Calculated properties

- gaseous GeH2Et, name: ethyldihydridogermanium: CCSD(T)//ωB97X-D3(BJ) (remark: not checked against measurements) vertical ionization energy 8.00 eV, adiabatic ionisation potential (AIP) 7.21 eV, VEA 0.86 eV, adiabatic EA 1.48 eV, VDE of the anion 1.98 eV
- reaction Ta((CH3)3CNH)(NH3)* → Ta((CH3)3CNH2)(NH2)* on N-terminated ε-TaN(10-11): harmonic transition-state theory on RPBE//rev-vdW-DF2 base-10 logarithm of the forward reaction rate constant in s⁻¹ at 200 °C 6.7, base-10 logarithm of the forward reaction rate constant in s⁻¹ at 300 °C 7.7, base-10 logarithm of the forward reaction rate constant in s⁻¹ at 400 °C 8.5, lg(k_rev/s⁻¹) at 300 °C 4.4